{"compound": "CdSnS", "space_group": "No. 156", "system": "biaxial ε_∥ = +2.4%, (0001) plane", "method": "DFT-LDA", "calculated band gap [eV]": 0.00}
{"compound": "IrPt₂Al₄", "space_group": "No. 12", "method": "vdW-DF-C09", "calculated band gap [eV]": 0.00}